[r2SCAN meta-GGA] Sn2GaGe (No. 122): states at Fermi level with spin-orbit coupling = 0.49 per eV per atom
[r2SCAN meta-GGA] LaMg2Zn3 (P6/mmm): quadrupole coupling size (Mg) = 3.91 MHz, highest NQR line (Mg) = 1.17 MHz, field gradient Vzz (Zn) = 1.31 ×10²¹ V/m², field gradient's asymmetry (Zn) = 0.82, quadrupole coupling size (Zn) = 3.85 MHz, highest NQR line (Zn) = 1.05 MHz